Calculated properties

compound  space group  system  functional  remark  result
Ge2WCrTe6  -  sheet  PW91  -  DOS within ~0.2 eV of EF 0.765 states/eV per atom; spin polarization near EF -4.41 %; max. atomic spin moment ms 2.908 μ_B
orthorhombic Mn2Fe3Co3  Pmm2, #25  +2.4% axial strain in the [100] direction  GGA-PBEsol  doubtful  DOS within ~0.2 eV of EF 1.252 states/eV per atom; spin polarization near EF 16.73 %; max. atomic spin moment ms 1.721 μ_B; E_strain 6.501 meV atom⁻¹; σ (uniaxial, tension positive) 8.632 GPa
hexagonal ScNbSe4  P-6m2, #187  (0001) plane strained biaxially by -2.4%  DFT-LDA  -  DOS within ~0.2 eV of EF 0.945 states/eV per atom
BaPd2As2  P4/mmm  -  GGA-PBE  -  DOS within ~0.2 eV of EF 0.394 states/eV per atom